Calculations on the reaction HCHO* → HCO* + H* on Ru(0001) precovered with 1.9 (EtCp) per nm² (1.59 nm² cell) with harmonic transition-state theory on optB88-vdW//rev-vdW-DF2 (remark: the same calculation in rev-vdW-DF2 missed its lab check on clean surfaces' barriers) yield a log10(kf/s⁻¹) at 200 °C of 12.5, a log10(kf/s⁻¹) at 300 °C of 12.6 and a log10(kf/s⁻¹) at 400 °C of 12.8.

With LAK on r2SCAN geometries, we obtain for an O atom (bonded to 2 In and 2 Zn; 3.67 Å from the defect) at an O vacancy (charge +2; the missing O was bonded to 2 In and 2 Zn; nearest metals Zn at 2.1 Å, Zn at 2.2 Å, In at 2.3 Å, In at 2.8 Å and In at 3.3 Å) in amorphous ternary oxide containing indium and zinc in a mole ratio of 1 to 1 (remark: such values missed their lab check; a learned potential made the glass) a ¹⁷O quadrupole coupling C_Q (eQV_zz/h) of 1.40 MHz.

Calculations on Ta diffusion by exchange with a vacancy in NbN (space group P-6m2, No. 187) (substituting for Nb, as a complex with a vacant Nb site) with RPBE on r2SCAN geometries (remark: not checked against measurements; activation energies built on it missed their lab check) yield a diffusion barrier along [001] of 3.01 eV, an upper bound on the migration barrier for three-dimensional diffusion of 3.27 eV and a highest transition-state energy among the impurity hops, referenced to the ground-state impurity–vacancy complex of 1.94 eV.

Calculations on a pair made of a Cl-on-O substitution and interstitial O in m-ZrO2 (charge -2, spin 1/2, on the O site with 3 Zr at a mean 2.09 Å, about C1 symmetry, nucleus: O with 3 Zr at 2.10 to 2.19 Å and 1 O at 2.37 Å, part of the defect, 3.4 Å from the atom with the most spin) with DD-PBE0 on HSE06 geometries yield an isotropic ¹⁷O hyperfine constant A_iso of -3.23 MHz, an anisotropic part b of the ¹⁷O hyperfine interaction (A∥ = a_iso + 2b) of -0.87 MHz, an e²qQ/h for ¹⁷O of -1.74 MHz and a spin density integrated over the atom's Voronoi cell of 0.009 electrons.

With DD-r2SCAN, we obtain for a pair made of a Ge-on-Si substitution and the Si vacancy in 4H-SiC (Si(k) and Si(k) sites, total magnetization 2 μ_B (q = -2) and 1 μ_B (q = -3)) (remark: the spin is unsure; the pair isn't bound at some charges) an ε(2−/3−) − Ev of 2.86 eV and an Ec − ε(2−/3−) of 0.64 eV.

Calculations on InAlP2 (space group P-4m2) in which Si replaces 6.25% of the In atoms (6.8×10²⁰ cm⁻³) (periodically doped ordered alloy, neutral impurities, r2SCAN cell parameters from before doping, excluding SOC) with HSE06 on r2SCAN geometries (remark: this method missed its lab check) yield a calculated band gap change of the undoped host at the same electron concentration in a jellium background of -0.042 eV.

With r2SCAN molecular dynamics, we obtain for one impact of a neutral 35 eV Ar atom on p(2×2)-reconstructed Si(100) (initially bare, buckled dimers) after an uptake of 10.2 Cl atoms nm⁻² (perpendicular incidence, target point 0.1 Å from the highest Si, line 1.85 Å from Cl lying 1.0 Å above the top and 0.10 Å from Si lying at the top, substrate at 0 K, depth zero at the host's highest atom and negative above it) (remark: one trajectory, not a mean) a r(projectile–nearest atom) at t = 43.4 fs of 2.36 Å, a r(projectile–nearest atom) at t = 75.1 fs of 2.76 Å, a r(projectile–nearest atom) at t = 102.1 fs of 3.34 Å and a r(projectile–nearest atom) at t = 129.1 fs of 4.02 Å.

With HSE06 on r2SCAN geometries, we obtain for an O atom (bonded to 3 In and 1 Zn; 3.93 Å from the defect) at an O vacancy with one H 2.0 Å away (charge -1; as H on metal; the missing O was bonded to 3 In and 1 Ga; the metals nearest to the vacant site are Ga at 1.8 Å, In at 1.8 Å, In at 2.2 Å, In at 2.4 Å and Ga at 3.8 Å) in amorphous InGaZnO_x (In/Ga/Zn molar ratio 3/2/1) (remark: such values missed their lab check; a learned potential made the glass; it may ionize in a larger cell; metals trap two of the electrons, and in HSE06 such forms are almost never as stable as charge +1) a ¹⁷O quadrupole coupling C_Q (eQV_zz/h) of 3.18 MHz.

With RPBE//rev-vdW-DF2, we obtain for AlH3Cl(ads) → AlH2Cl(ads) + H(ads) on Al/Cu-terminated θ-CuAl2(101) (remark: this method puts whole depositions too far uphill) a reaction energy for separately adsorbed reactants and products of -0.51 eV.

Calculations on the reaction N(g) → N(surface) on initially clean Mo(211) after adsorption of 6.2 N atoms per nm² (0.97 nm^2 surface supercell) with r2SCAN+rVV10 (remark: this method missed its lab check; r2SCAN+rVV10's magnetism here may be an artefact) yield a ΔEr averaged over coverage from 0 to this value of -6.49 eV.

With ωB97X-D3(BJ), we obtain for the reactant complex (RC) of the protolysis RuF5(g) + H2O2(g) → Ru(OOH)F4(g) + HF(g) (S = 3/2) a r_Ru–F (bond cleaved in the reaction) of 2.09 Å, a Ru-F MBO (bond broken on reaction) of 0.35, a r_H–O (bond cleaved in the reaction) of 1.32 Å, a H-O MBO (bond broken on reaction) of 0.38, a Ru-O bond distance (bond that forms during the reaction) of 3.68 Å and a Mayer bond order (MBO) of the Ru–O bond created during the reaction of 0.00.

With non-spin-polarized r2SCAN+rVV10//rev-vdW-DF2, we obtain for WO2Cl2(a) + BH2(a) → WO2Cl(a) + BH2Cl(a) on a W(110) surface (remark: the same calculation in rev-vdW-DF2 missed its lab check; these minima needn't be the lowest) an activation barrier of the forward step, referenced to the local minimum just before the saddle point of 1.130 eV and a reverse barrier from the local minimum just after the transition state of 0.055 eV.

With RPBE on r2SCAN+rVV10 geometries, we obtain for V adatom on free-standing O-doped 1H-MoSe2 monolayer (one upper-face Se replaced by O) (remark: the same calculation in r2SCAN+rVV10 missed its lab check) an ETS (through-sheet penetration, free atom = 0) of -0.25 eV and an energy at the through-sheet saddle point with respect to an adatom on the defect-free sheet of 1.30 eV.

With HISS, we obtain for interstitial H in a non-crystalline In-Ga-Zn mixed oxide (In:Ga:Zn = 1:1:2 by moles of metal) (remark: a learned potential made the glass; not checked against measurements) a between-sample standard deviation of the +1/-1 thermodynamic transition level, with each charge state at its energetically most favorable site and the -1 state restricted to the hydride of 0.15 eV.

With PBEsol ΔSCF on r2SCAN+rVV10 geometries, we obtain for a Si atom (bonded to 4 H) of intact adsorbed SiH4 on AlN(0001), with three F for every four top Al atoms (coverage 1.00 per nm²) (remark: not checked against measurements; the slab has an unscreened polarization field; a bond of the surface opens) a Si 2p3/2 core-level shift with respect to Si bound to 4 H atoms in gaseous SiH4 of -0.10 eV.

With DFT-r2SCAN, we obtain for a Ge3≡Ge• dangling bond near the GeO2/Ge(001) interface (1.5 Å into the Ge from interface 2, total charge -1, reaction: Ge-H + H in a bond of the channel → bare Ge + H2) (remark: one path at one site in one model; the bonds that change differ from those named; may include a change elsewhere in the stack; an end point may not be fully relaxed; the products have a lower arrangement; not checked against measurements) an energy of the final state relative to the neutral dangling bond alone, H2 in the gas and an electron at the conduction edge of Ge of -0.03 eV.